First-principles data

compound, space group, system, method, remark, result
CaTlInPbI₆, R3, -, PET-OMat-S (machine-learned potential), without LO-TO splitting, highest zone-center phonon 145 cm-1
LiTaRuSi, F4̄3m, -, HSE06, -, formation energy -0.65 eV/atom
FeCo₂Ni, I4̄m2, -, PBEsol, -, volume 10.6 Å³/atom
Co₆InSb, P4/mmm, -, r²SCAN, -, magnetic moment 1.26 μB/atom
Hg2SnS2Te, I4/mmm, at 3 GPa, LAK, -, density of states within about 0.2 eV of the Fermi level 0.256 states/eV per atom
tetragonal scheelite BiVO4, I41/a, "-3% uniaxial strain along [001], other dimensions held", PBEsol, -, electron effective mass 1.02 m_e
Co₂FeB₂, P4/mbm, -, PBEsol, -, magnetic moment 0.44 μB/atom
Ag₃Cd, Pm3̄m, -, r²SCAN, -, density 10.05 g/cm³; mean distance to the nearest neighbour 2.942 Å; lattice constant a 4.161 Å; mean distance from the Cd site to its 12 nearest neighbours 2.942 Å
BaZrPbO₅, C2/c, +1% biaxial strain in the (100) plane, MACE-MPA-0 (machine-learned potential), -, volume 17.7 Å³/atom
Cu₂CrSiSe₄, Pmn2₁, +1.2% biaxial strain in the (100) plane, r²SCAN, -, magnetic moment 0.50 μB/atom
Ti₂BiAs, R3̄m, on the lattice of Zr2BiAs, PBEsol+DMFT, -, largest lasting moment of a d shell in the paramagnet 0.261 μB; largest instantaneous moment of a d shell 1.685 μB; mass enhancement of the quasiparticles 1.313
MnW₃Co₈, P4̄m2, -, PBEsol+DMFT, -, calculated band gap 0.00 eV